c-boron nitride, V_B-Si_B pair, charge -2, atom: N with 3 B at 1.46 Å, 1.7 Å from the defect
functional: r2SCAN ΔSCF
remark: such values missed their lab check
core-level N 1s binding-energy shift (relative to the perfect crystal): -3.72 eV
initial-state part of the N 1s shift (relative to the perfect crystal): -3.93 eV
final-state (screening) part of the N 1s shift (relative to the perfect crystal): 0.21 eV

SiO2 with an underlying Si3N4 layer, N atom (bonded to 2 Si at 1.61 Å with an angle of 122°; 3.3 Å from the defect's centre; 6.4 Å into the amorphous Si3N4 from the other interface) at interstitial Si (charge -2; 5.8 Å into the amorphous Si3N4 from the interface) in a stack
functional: HSE06 ΔSCF
remark: atoms' shifts narrowly missed their lab check; one small model of the interface; includes a wider rearrangement of the stack; a bond of the stack has broken
core-level N 1s binding-energy shift (relative to the same atom without the defect): -3.34 eV

bare Co(0001), N atom (bonded to 3 Si, and to Co of the surface) of intact adsorbed trisilylamine, coverage 1.19 per nm²
functional: RPBE ΔSCF on r2SCAN+rVV10 geometries
remark: not checked against measurements; at best metastable, as a reacted form is lower
core-level N 1s binding-energy shift (relative to N bonded to 3 Si in gaseous SiH3(NSi2H6), after adding the adsorbate-free surface's work function): -1.71 eV

Si0.5Ge0.5(100), with OH on each dimer's Si and H on its Ge, on alternate sides of the row, N atom (in C8H25HfN4; bonded to 2 C and Hf; one of 3 alike) of reacted Hf(NMe2)4 (turned into C8H25HfN4 (with H from the slab, on O)), coverage 0.82 per nm²
functional: r2SCAN ΔSCF on r2SCAN+rVV10 geometries
remark: not checked against measurements; one random arrangement of the alloy; other products may be lower
core-level N 1s binding-energy shift (relative to N bonded to 2 C and Hf in gaseous Hf(NMe2)4): -0.86 eV
initial-state part of the N 1s shift (relative to N bonded to 2 C and Hf in gaseous Hf(NMe2)4): 0.18 eV
final-state (screening) part of the N 1s shift (relative to N bonded to 2 C and Hf in gaseous Hf(NMe2)4): -1.04 eV

Al0.25Ga0.75N capped with Si3N4 on its polar surfaces, N atom (bonded to 3 Si at 1.74 to 1.79 Å; 3.6 Å from the defect's centre; 3.6 Å into the amorphous Si3N4 from the interface at the metal face (0001) of Al0.25Ga0.75N) at an N vacancy (charge +1; 5.3 Å into the amorphous Si3N4 from the interface at the N face (000-1) of Al0.25Ga0.75N) in a stack
functional: HSE06 ΔSCF
remark: atoms' shifts narrowly missed their lab check; one small model of the interface; includes a wider rearrangement of the stack
core-level N 1s binding-energy shift (relative to the same atom without the defect): 0.10 eV

α-gallium(III) nitride, Li_i-In_Ga pair, charge +1, atom: N with 1 Li at 1.89 Å, 3 Ga at 1.97 to 1.99 Å and 1 In at 2.12 Å, 1.9 Å from the defect
functional: HSE06 ΔSCF on r2SCAN geometries
remark: such values missed their lab check
core-level N 1s binding-energy shift (relative to the perfect crystal): 0.43 eV

rocksalt magnesia, N_O-Al_Mg pair, charge 0, atom: N with 1 Al at 1.90 Å and 5 Mg at 2.07 to 2.14 Å, part of the defect
functional: r2SCAN ΔSCF
remark: such values missed their lab check
core-level N 1s binding-energy shift (relative to N on O's site at charge -1): 1.02 eV
initial-state part of the N 1s shift (relative to N on O's site at charge -1): 0.97 eV
final-state (screening) part of the N 1s shift (relative to N on O's site at charge -1): 0.05 eV

α-cristobalite SiO2(101) with 4.9 single silanols per nm², N atom (in C5H15N2O3Sn; bonded to 2 C and Sn; accepting an H bond from O; one of 2 alike) of the adsorbed product of the step O-SnMe(NMe2)2* + O3 → O-Sn(NMe2)2(OOOMe)* (earlier: SnMe(NMe2)3 binds at O-H and loses NMe2 as HNMe2), coverage 0.61 per nm²
functional: r2SCAN ΔSCF on r2SCAN+rVV10 geometries
remark: not checked against measurements; the product may have lower forms
core-level N 1s binding-energy shift (relative to N bonded to 2 C and Sn in gaseous SnMe(NMe2)3): 1.32 eV
initial-state part of the N 1s shift (relative to N bonded to 2 C and Sn in gaseous SnMe(NMe2)3): 1.95 eV
final-state (screening) part of the N 1s shift (relative to N bonded to 2 C and Sn in gaseous SnMe(NMe2)3): -0.63 eV

Si2N2O-covered Si(001), N atom (bonded to 3 Si at 1.76 to 1.78 Å; 2.4 Å from the defect's centre; 0.2 Å into the Si from the interface) at an O vacancy (charge 0; 0.5 Å into the amorphous Si2N2O from the interface) in a stack
functional: r2SCAN ΔSCF on HSE06 geometries
remark: atoms' shifts narrowly missed their lab check; one small model of the interface
core-level N 1s binding-energy shift (relative to the same atom without the defect): 0.17 eV

monoclinic ZrO2 (space group P21/c), Hf on Zr's site next to N on O's site, charge -1, on the O site with 4 Zr at 2.15 to 2.27 Å, atom: N with 3 Zr at 2.12 to 2.19 Å, 1 Hf at 2.18 Å and 4 O at 2.60 to 2.72 Å, part of the defect
functional: PBEsol ΔSCF on r2SCAN geometries
remark: such values missed their lab check
core-level N 1s binding-energy shift (relative to N on O's site at charge -1): -0.01 eV

clean Mo(110), N atom (bonded to 2 C and Si, and to Mo of the surface; one of 2 alike) of intact adsorbed SiH2(NEt2)2, coverage 0.65 per nm²
functional: RPBE ΔSCF on r2SCAN+rVV10 geometries
remark: not checked against measurements; at best metastable, as a reacted form is lower
core-level N 1s binding-energy shift (relative to N bonded to 2 C and Si in gaseous SiH2(NEt2)2, after adding the adsorbate-free surface's work function): -0.24 eV

β-trisilicon tetranitride, Ti_Si-Mg_Si pair, charge -2, atom: N with 1 Si at 1.66 Å, 1 Ti at 1.77 Å and 1 Mg at 1.95 Å, 1.8 Å from the defect
functional: PBEsol ΔSCF on r2SCAN geometries
remark: such values missed their lab check
core-level N 1s binding-energy shift (relative to the same site in the perfect crystal): -2.57 eV
core-level N 1s binding-energy shift (relative to the mean over N's sites in the perfect crystal): -2.47 eV